Computed values

Sb-doped 3C-SiC (F-43m) with 3.12% of the Si sites substituted (1.5×10²¹ cm⁻³), periodic array of neutral dopants, at the undoped r2SCAN lattice, no spin-orbit coupling | TASK on r2SCAN geometries (remark: not checked against measurements) | EF − EC (rigid-band approximation, undoped host at the same electron concentration) 0.688 eV | rigid-band density of states at the Fermi level of the undoped host at the same electron concentration 3.7e+21 per eV per cm³
rhombohedral InGaZnO4 (R3m) with W substituting for 11.1% of the Zn (1.4×10²¹ dopants per cm³), crystal with Ga and Zn in separate layers, periodic array of neutral dopants, at the undoped r2SCAN lattice, site symmetry m, no spin-orbit coupling | HSE06 on r2SCAN geometries (remark: not checked against measurements) | EF − EC (rigid-band approximation, undoped host at the same electron concentration) 1.896 eV | rigid-band density of states at the Fermi level of the undoped host at the same electron concentration 3e+21 per eV per cm³